1. TaCu3 [P4/mmm]: r2SCAN bulk elastic modulus 179 GPa
2. LiUN2 [I41/amd]: r2SCAN bulk elastic modulus 162 GPa
3. PtGeSe [Pca2_1]: r²SCAN+rVV10 bulk elastic modulus 140 GPa
4. Nd3Ni2TaO9 [P21/c]: r²SCAN+U bulk elastic modulus 168 GPa
5. MoLu2O6 [P321]: r2SCAN bulk elastic modulus 127 GPa
6. La4BaO6 [C2/m]: r2SCAN bulk elastic modulus 109 GPa
7. Al8Mg3Si3P14 [P1]: PBEsol bulk elastic modulus 82 GPa
8. Bi2O3F [Amm2]: r²SCAN+rVV10 bulk elastic modulus 119 GPa